Calculated properties

| Compound | Space group | System | Theory | Remark | Result |
|---|---|---|---|---|---|
| La3Si3Cl2 | C2/m | free carriers (electrons) | HSE06 with spin–orbit coupling | - | Seebeck coefficient at 900 K and a carrier concentration of 1e+18 cm⁻³ -22 uV/K; Seebeck coefficient at 900 K and a carrier concentration of 1e+19 cm⁻³ -21 uV/K; Seebeck coefficient at 900 K and a carrier concentration of 1e+20 cm⁻³ -21 uV/K; Seebeck coefficient at 900 K and a carrier concentration of 1e+21 cm⁻³ -19 uV/K |
| rock-salt PrN | - | free carriers (electrons) | r2SCAN with spin–orbit coupling | The undoped crystal's own electrons and holes change the coefficient by 10 μV/K or more up to 10¹⁹ per cm³ at 300 K, up to 10¹⁹ at 600 K and up to 10²⁰ at 900 K, and the second set's often at heavier doping and lower temperature too. Those values hang on the gap, and on giving electrons and holes the same relaxation time. r2SCAN usually makes a gap too narrow. In the DFT code and without spin-orbit coupling, HSE06 gives these bands a gap of 0.54 eV | Seebeck coefficient at 900 K and a carrier concentration of 1e+18 cm⁻³ -27 uV/K; Seebeck coefficient at 900 K and a carrier concentration of 1e+19 cm⁻³ -40 uV/K; Seebeck coefficient at 900 K and a carrier concentration of 1e+20 cm⁻³ -105 uV/K |
| alpha-ZrBaF6 | - | free carriers (electrons) | r2SCAN with spin–orbit coupling | The electrons are so heavy that they may hop rather than move in bands, which the calculation assumes | Seebeck coefficient at 900 K and a carrier concentration of 1e+18 cm⁻³ -824 uV/K; Seebeck coefficient at 900 K and a carrier concentration of 1e+19 cm⁻³ -625 uV/K; Seebeck coefficient at 900 K and a carrier concentration of 1e+20 cm⁻³ -427 uV/K; Seebeck coefficient at 900 K and a carrier concentration of 1e+21 cm⁻³ -229 uV/K |
| Dion–Jacobson layered perovskite Nb3Ca2RbO10 | - | holes in the valence band | r2SCAN with spin–orbit coupling | - | Seebeck coefficient at 900 K and a carrier concentration of 1e+18 cm⁻³ 811 uV/K; Seebeck coefficient at 900 K and a carrier concentration of 1e+19 cm⁻³ 612 uV/K; Seebeck coefficient at 900 K and a carrier concentration of 1e+20 cm⁻³ 414 uV/K; Seebeck coefficient at 900 K and a carrier concentration of 1e+21 cm⁻³ 211 uV/K |